{"formula": "the gas-phase dissociative electron attachment e⁻ + MoOFCl → MoFCl + O⁻", "xc": "PBE0-D3(BJ)//ωB97X-D3(BJ)", "remark": "not checked against measurements", "thermochemical threshold energy at 0 K [eV]": 5.15}
{"formula": "gas-phase dissociative electron attachment e⁻ + Et2S2 → CH3CH2SSCH2⁻ + CH3", "case": "parent molecule: diethyl disulfide", "xc": "ωB97M-V//ωB97X-D3(BJ)", "remark": "not checked against measurements", "thermochemical threshold energy at 0 K [eV]": 2.08}
{"formula": "ion-pair production in the gas phase (e + ZrO(OH) → ZrO⁺ + OH⁻ + e)", "xc": "B2GP-PLYP-D3(BJ)//ωB97X-D3(BJ)", "remark": "not checked against measurements", "thermochemical threshold energy at 0 K [eV]": 10.19}
{"formula": "gas-phase dissociative ionization e⁻ + GeF4(NHMe2) → GeF4 + HNMe2⁺ + 2 e⁻", "xc": "r2SCAN-D4//ωB97X-D3(BJ)", "remark": "not checked against measurements", "thermochemical threshold energy at 0 K [eV]": 8.99}